formula & symmetry & theory & result \\
\hline
barium uranium hafnium oxide Ba$_3$UHf$_2$O$_9$ & P$\bar{3}$m1, No. 164 & r2SCAN+U & sizes of spin moments (with spin-orbit coupling, U) 1.55 μB; net spin moment (with spin-orbit coupling) 1.91 μB per formula unit \\
potassium strontium plutonium fluoride K$_2$SrPuF$_8$ & I$\bar{4}$m2, No. 119 & r²SCAN & sizes of spin moments (with spin-orbit coupling, Pu) 3.47 μB; net spin moment (with spin-orbit coupling) 3.85 μB per formula unit \\
RbGdTeSe & R3m, No. 160 & r2SCAN+rVV10 & sizes of spin moments (with spin-orbit coupling, Gd) 6.98 μB \\
lead indium neptunium chloride PbInNpCl$_6$ & P$\bar{3}$1c, No. 163 & r2SCAN+rVV10 & sizes of spin moments (with spin-orbit coupling, Np) 3.55 μB; net spin moment (with spin-orbit coupling) 3.87 μB per formula unit \\
Rh-Cu-Au compound RhCu$_2$Au & P4/mmm, No. 123 & r²SCAN & sizes of spin moments (with spin-orbit coupling, Rh) 0.42 μB \\
Heusler Ni2MnSn & Fm-3m & r²SCAN & sizes of spin moments (with spin-orbit coupling, Ni) 0.31 μB; sizes of spin moments (with spin-orbit coupling, Mn) 3.85 μB; net spin moment (with spin-orbit coupling) 4.46 μB per formula unit \\
cesium rubidium neptunium fluoride Cs$_2$RbNpF$_8$ & I$\bar{4}$m2, No. 119 & r²SCAN & sizes of spin moments (with spin-orbit coupling, Np) 1.68 μB; net spin moment (with spin-orbit coupling) 1.88 μB per formula unit \\
VSeI & I$\bar{4}$m2, No. 119 & r2SCAN+rVV10 & sizes of spin moments (with spin-orbit coupling, V) 1.86 μB \\
Hf$_4$V$_2$C$_3$S$_3$ & C2/c, No. 15 & r²SCAN & sizes of spin moments (with spin-orbit coupling, V) 1.09 μB \\
Rh-Pt-Cu compound RhPt$_6$Cu & C2/m, No. 12 & r²SCAN & sizes of spin moments (with spin-orbit coupling, Rh) 0.56 μB; sizes of spin moments (with spin-orbit coupling, Pt) 0.12 μB; net spin moment (with spin-orbit coupling) 1.25 μB per formula unit \\
Th2Co7 & P63/mmc & r²SCAN & sizes of spin moments (with spin-orbit coupling, Th) 0.29 μB; net spin moment (with spin-orbit coupling) 8.22 μB per formula unit \\
LiUSb2S6 & P21/c & r2SCAN+rVV10 & sizes of spin moments (with spin-orbit coupling, U) 1.10 μB \\